Calculated properties

According to DFT (PBEsol), a (10-12) slab of hexagonal AuCaP [P63/mmc] has a specific surface energy of 0.82 J m⁻².